Compound	Space group	Functional	Remark	Result	lab value
K2SiO3	P21/c	rev-vdW-DF2	-	energy of formation -2.5 eV/atom	K2SiO3 (phase not stated): formation enthalpy = -372.5 kcal/mol (298 K)
TlGaTe$_{2}$	I4/mcm	GGA-PBEsol	-	energy of formation -0.3 eV/atom	-
SiP2O7	Pa-3	HSE06 hybrid DFT	the highest polar mode's	TO phonon at Γ 1230 cm⁻¹	-
HoB$_{2}$	P6/mmm	optB88-vdW	-	lattice constant a 3.279 Å; lattice constant c 3.841 Å	a = 3.281 Å (AlB2 type)